We ran vdW-DF-cx on the (101) surface of tetragonal ordered Mg0.2Zn0.8Sc (P4/mmm) (9.7 Å film) and found that its workfunction is 3.7 eV.
We ran r2SCAN+SOC on the (100) surface of monoclinic ordered InAs0.5Sb0.5 (C2/m) (13.5 Å film) and found that its workfunction is 4.2 eV.
When the (100) surface of Ag5Cu2 (C2/m) (14.2 Å film) is calculated with DFT-LDA, the workfunction is 4.5 eV.
When the (10-11) surface of rhombohedral Au2AgZn4 (R-3m) (11.1 Å film) is calculated with HSEsol, the workfunction is 4.1 eV.
When the (110) surface of TaNi4Al5 (P4/mmm) (4.0 Å film) is calculated with DFT (PBEsol), the workfunction is 4.6 eV.
We ran r2SCAN meta-GGA on a film with its surfaces parallel to the (100) planes of AuCu2In4 (about 11 Å thick (on the ordered crystal's own axes), with Sn for the outermost In) and found that its workfunction is 4.4 eV.
When the (110) surface of tetragonal RhSn4 (I4_1/acd) (6.6 Å film) is calculated with DFT (PBEsol), the workfunction is 4.4 eV.
When a (101) film of Rh5Zn (about 10 Å thick ({331} on the underlying cubic axes), with Co for the outermost Rh) is calculated with HSE06 hybrid DFT (remark: doubtful), the workfunction is 4.2 eV.
We ran rMS-RPBEl on the (11-20) surface of rhombohedral Ni2CuAl4 (R-3m) (8.1 Å film) and found that its workfunction is 4.5 eV.
We ran DFT (PBEsol) on In substituting for Hg in a sheet of HgPF6Br (25% In) (remark: doubtful) and found that its workfunction is 7.5 eV.
We ran DFT (PBEsol) on the (11-20) surface of trigonal NiAu2Sb6 (P-31m) (10.2 Å film) and found that its workfunction is 4.6 eV.
We ran DFT (PBEsol) on the (001) surface of cubic Ta3Al2C (P4_132) (8.8 Å film) and found that its workfunction is 4.1 eV.
We ran r2SCAN meta-GGA on the (110) surface of CaZnSn (F-43m) (4.7 Å film) and found that its workfunction is 2.9 eV.
We ran DFT-LDA on the (110) surface of monoclinic La3NTeSe (P2_1/m) (11.4 Å film) and found that its workfunction is 2.9 eV.
When a (001) film of Ta4NbC5 (about 9 Å thick, with Ti for the outermost Ta) is calculated with BEEF-vdW, the workfunction is 4.1 eV.
When the (100) surface of tetragonal WRuNi2 (I-4m2) (3.7 Å film) is calculated with r2SCAN meta-GGA, the workfunction is 4.8 eV.